DFT results

Within HSE06 on r2SCAN+rVV10 geometries, a free-standing (001) film of 6 cation layers cut from tetragonal (P42/nmc) HfO2 (indexed on a 3.6 × 3.6 × 5.2 Å cell, with 1 × (O replaced by 2 Cl) on each face per 25 Å² cell) (remark: not checked against measurements) is found to have an E(parent bulk) − E(monoclinic P21/c bulk) of 154.7 meV per cation.